Calculated properties

non-crystalline In-Ga oxide of metal composition In:Ga = 2:1, In atom (bonded to 7 O at 2.07 to 2.46 Å), defect-free, quenched sample 2 / LAK on r2SCAN geometries (remark: such values missed their lab check, which had only other elements; a learned potential made the glass) / quadrupole coupling C_Q of ¹¹⁵In: -288 MHz
non-crystalline In-Zn oxide of metal composition In:Zn = 1:2, In atom (neighbours O at 2.05, 2.11, 2.15, 2.17 and 2.21 Å; nearest metal Zn at 2.99 Å; 2.37 Å from the defect) at an O vacancy (charge +2; the missing O was bonded to 3 In and 2 Zn; nearest metals Zn at 2.2 Å, In at 2.4 Å, In at 2.4 Å, Zn at 2.4 Å and In at 2.6 Å) / r²SCAN (remark: such values missed their lab check, which had only other elements; a learned potential made the glass; the sign means little, as η is near 1) / quadrupole coupling C_Q of ¹¹⁵In: 229 MHz / field-gradient asymmetry η: 0.98
amorphous phase of In-Ga-Zn-O with 2:3:1 cation stoichiometry, In atom (bonded to 5 O and 1 H; to 6 O without the defect; 2.08 Å from the defect) at an O vacancy holding one H (charge -1; as H on metal; the missing O was bonded to 2 In, 1 Ga and 1 Zn; nearest metals In at 1.5 Å, In at 1.8 Å, In at 2.6 Å, In at 2.8 Å and Ga at 3.4 Å) / HSE06 on r2SCAN geometries (remark: such values missed their lab check, which had only other elements; a learned potential made the glass; metals trap two of the electrons, and in HSE06 such forms are almost never as stable as charge +1) / quadrupole coupling C_Q of ¹¹⁵In: 224 MHz
a-InGaZnO$_{4}$, In atom (bonded to 5 O; 3.72 Å from the defect) at interstitial H (charge -1; as H on metal; nearest metals Ga at 1.7 Å, Zn at 1.8 Å, Ga at 2.9 Å, Zn at 2.9 Å and Ga at 3.2 Å) / r²SCAN (remark: such values missed their lab check, which had only other elements; a learned potential made the glass; usually not the lowest form at this charge) / quadrupole coupling C_Q of ¹¹⁵In: 195 MHz / field-gradient asymmetry η: 0.55
amorphous phase of In-Ga-Zn-O with 4:1:1 cation stoichiometry, In atom (bonded to 5 O; 3.55 Å from the defect) at interstitial H (charge -1; as a hydroxyl; nearest metals Zn at 2.3 Å, In at 2.5 Å, In at 2.6 Å, In at 2.6 Å and In at 2.8 Å) / HSE06 on r2SCAN geometries (remark: such values missed their lab check, which had only other elements; a learned potential made the glass; it may ionize in a larger cell; metals trap two of the electrons, and in HSE06 such forms are almost never as stable as charge +1) / quadrupole coupling C_Q of ¹¹⁵In: -236 MHz
amorphous phase of In-Ga-Zn-O with 4:2:3 cation stoichiometry, In atom (bonded to 7 O at 2.15 to 2.40 Å), defect-free, quenched sample 3 / LAK on r2SCAN geometries (remark: such values missed their lab check, which had only other elements; a learned potential made the glass) / quadrupole coupling C_Q of ¹¹⁵In: -121 MHz
amorphous In-Ga-Zn oxide (In:Ga:Zn = 1:1:2), In atom (bonded to 6 O; 3.83 Å from the defect) at an O vacancy (charge +2; the missing O was bonded to 3 In and 1 Zn; nearest metals In at 2.1 Å, In at 2.2 Å, Zn at 2.4 Å, In at 2.8 Å and Zn at 3.5 Å) / HSE06 on r2SCAN geometries (remark: such values missed their lab check, which had only other elements; a learned potential made the glass; includes a lasting rearrangement of the glass) / quadrupole coupling C_Q of ¹¹⁵In: 181 MHz
amorphous In-Ga oxide (In:Ga = 3:1), In atom (bonded to 5 O at 2.05 to 2.24 Å), defect-free, quenched sample 2 / r²SCAN (remark: such values missed their lab check, which had only other elements; a learned potential made the glass) / quadrupole coupling C_Q of ¹¹⁵In: -216 MHz / field-gradient asymmetry η: 0.77
amorphous In-Ga-Zn oxide (In:Ga:Zn = 3:2:1), In atom (bonded to 5 O and 1 H; to 6 O without the defect; 1.95 Å from the defect) at interstitial H (charge -1; as H on metal; nearest metals Ga at 1.8 Å, In at 2.0 Å, Zn at 2.4 Å, In at 2.5 Å and Ga at 2.8 Å) / LAK on r2SCAN geometries (remark: such values missed their lab check, which had only other elements; a learned potential made the glass; usually not the lowest form at this charge; includes a lasting rearrangement of the glass; the sign means little, as η is near 1) / quadrupole coupling C_Q of ¹¹⁵In: 203 MHz
a-In$_{2}$O$_{3}$, In atom (bonded to 6 O at 2.07 to 2.28 Å) (the higher in coupling of 2 such), defect-free, quenched sample 2 / r2SCAN with semicore states (remark: such values missed their lab check, which had only other elements; a learned potential made the glass) / quadrupole coupling C_Q of ¹¹⁵In: 185 MHz
amorphous In-Ga-Zn oxide (In:Ga:Zn = 5:1:6), In atom (bonded to 6 O; to 5 O without the defect; 3.78 Å from the defect) at an O vacancy holding one H (charge -1; as H on metal; the missing O was bonded to 3 In; nearest metals In at 1.9 Å, In at 2.2 Å, In at 2.4 Å, In at 2.5 Å and Ga at 3.6 Å) / LAK on r2SCAN geometries (remark: such values missed their lab check, which had only other elements; a learned potential made the glass; it may ionize in a larger cell; metals trap two of the electrons, and in HSE06 such forms are almost never as stable as charge +1; includes a lasting rearrangement of the glass) / quadrupole coupling C_Q of ¹¹⁵In: -123 MHz
amorphous phase of In-Ga-Zn-O with 2:1:1 cation stoichiometry, In atom (bonded to 6 O at 2.11 to 2.62 Å), defect-free, quenched sample 6 / r2SCAN with semicore states (remark: such values missed their lab check, which had only other elements; a learned potential made the glass) / quadrupole coupling C_Q of ¹¹⁵In: 357 MHz
amorphous phase of In-Ga-Zn-O with 10:1:1 cation stoichiometry, In atom (bonded to 5 O; 3.58 Å from the defect) at interstitial H (charge -1; as a hydroxyl; nearest metals In at 2.6 Å, Ga at 2.6 Å, Ga at 2.8 Å, In at 2.8 Å and In at 3.1 Å) / r²SCAN (remark: such values missed their lab check, which had only other elements; a learned potential made the glass; it may ionize in a larger cell; metals trap two of the electrons, and in HSE06 such forms are almost never as stable as charge +1; includes a lasting rearrangement of the glass) / quadrupole coupling C_Q of ¹¹⁵In: 227 MHz / field-gradient asymmetry η: 0.75
amorphous In-Ga-Zn oxide (In:Ga:Zn = 1:4:1), In atom (bonded to 5 O at 2.06 to 2.25 Å), defect-free, quenched sample 2 / r2SCAN with semicore states (remark: such values missed their lab check, which had only other elements; a learned potential made the glass) / quadrupole coupling C_Q of ¹¹⁵In: -244 MHz
amorphous phase of In-Ga-Zn-O with 2:2:1 cation stoichiometry, In atom (bonded to 5 O at 2.04 to 2.53 Å), defect-free, quenched sample 6 / LAK on r2SCAN geometries (remark: such values missed their lab check, which had only other elements; a learned potential made the glass) / quadrupole coupling C_Q of ¹¹⁵In: -218 MHz
amorphous phase of In-Ga-Zn-O with 5:1:3 cation stoichiometry, In atom (bonded to 5 O; to 6 O without the defect; 2.49 Å from the defect) at an O vacancy holding one H (charge +1; as H on metal; the missing O was bonded to 2 In, 1 Ga and 1 Zn; nearest metals Ga at 2.0 Å, In at 2.3 Å, In at 2.5 Å, Zn at 2.5 Å and In at 3.4 Å) / r²SCAN (remark: such values missed their lab check, which had only other elements; a learned potential made the glass) / quadrupole coupling C_Q of ¹¹⁵In: 145 MHz / field-gradient asymmetry η: 0.81